formula, space group, case, method, remark, result
polar orthorhombic (Pca21) Hf0.5Zr0.5O2 with Y on 6.25% of the cation sites and compensating vacancies on 1.56% of the O sites, -, "clamped to the polar phase's (111) plane at -2% biaxial strain, in its own lowest orientation, one quasi-random Hf15Zr15Y2O63 cell", HSE06 on r2SCAN+rVV10 geometries, not checked against measurements, theoretical band gap (counting any defect levels) 4.88 eV
MoO2Cl2, Cc, -, r2SCAN+rVV10//rev-vdW-DF2, has imaginary modes; on a k-mesh that can miss the band edges, theoretical band gap 2.22 eV
"antipolar orthorhombic (Pbca) ZrO2 with Si on 12.5% of the cation sites, with the dopants filling adjacent cation planes in turn, normal to the polar phase's a axis", -, "relaxed lattice, Zr28Si4O64 simulation cell", PBEsol, not checked against measurements, theoretical band gap (counting any defect levels) 3.32 eV
layered hexagonal (held flat) GaN with Gd on 8.33% of the cation sites, -, "clamped to the wurtzite phase's (0001) plane at +1% biaxial strain, one quasi-random Ga44Gd4N48 cell", LDA, the same calculation in HSE06 missed its lab check; 4f levels left out, theoretical band gap (counting any defect levels) 1.86 eV
P21/c HfO2 with 6.25% of the cations replaced by Si, -, "polar-phase (001) in-plane lattice, ε∥ = -3%, this phase in its lowest-energy epitaxial orientation, single quasirandom Hf30Si2O64 supercell", r2SCAN+rVV10, not checked against measurements, theoretical band gap (counting any defect levels) 4.30 eV
wurtzite GaN with Zn on 4.17% of the cation sites and Nb on 2.08% of the cation sites, -, "stress-free, one quasi-random Ga45Zn2NbN48 cell", HSE06 on r2SCAN+rVV10 geometries, this method missed its lab check, theoretical band gap (counting any defect levels) 3.05 eV
ZrO2 in the polar orthorhombic Pca2_1 structure with Mo replacing 6.25% of the cations and 3.12% of the cation sites left empty for charge compensation, -, "zero stress, single Zr29Mo2O64 SQS, homogeneous polarization switching via Pbcm, O ions crossing the cation planes", HSE06 on r2SCAN+rVV10 geometries, -, theoretical band gap (at the transition state) 3.12 eV
polar orthorhombic ZrO2 (space group 29) with a cation-site Ce fraction of 6.25%, -, "(111) growth plane, 0% biaxial strain, disorder represented by a single quasi-random Zr30Ce2O64 supercell", PBEsol, not checked against measurements, theoretical band gap (counting any defect levels) 2.08 eV